Computed values

With r2SCAN+rVV10, we obtain for a short-circuited RuAl(110)/Hf$_{0.5}$Zr$_{0.5}$O$_2$(001)/RuAl(110) capacitor with a ferroelectric Pca2_1 film (8 cation planes thick, ordered alloy, CsCl-type RuAl strained to fit the film, abrupt single-domain model, polarization counted from cubic fluorite, with 1/2 H added for each outermost cation at its top interface, polarized away from the top interface, at the interface that the polarization points toward) (remark: not checked against measurements; the film reconstructed here) an interfacial Zr–Ru contact density (Zr in the film, Ru in the electrode) of 8.8 per nm², a shortest Zr(film)–Ru(electrode) distance of 2.49 Å, an average Zr(film)–Ru(electrode) contact distance of 3.15 Å, an interfacial Hf–Ru contact density (Hf in the film, Ru in the electrode) of 7.6 per nm², a shortest Hf(film)–Ru(electrode) distance of 2.59 Å and an average Hf(film)–Ru(electrode) contact distance of 3.11 Å.